DFT results

| crystal | symmetry | case | theory | calculated energy band gap [eV] |
|---|---|---|---|---|
| TaVO5 | P21/m | (010) surface, 9.3 Å film | DFT-HSE06 | 2.58 |
| ZnBe<sub>3</sub>S<sub>2</sub>Se<sub>2</sub>(11-20) surface | R3m, #160 | film thickness 9.0 Å | DFT-PBEsol | 1.92 |